Simulation summary

DFT-PBEsol gives CsAg2Cl2Br (P21/m, no. 11) a mean nearest-neighbour (NN) distance of bromine for a coordination number of 4 of 2.767 angstrom.